Calculated properties

W2TiSi2C5 (space group P3m1), Ga substituting for Si (site 2 of 2), 1 in 8 by r²SCAN+SOC => density of states within about 0.4 eV of the Fermi energy 0.352 states/eV per atom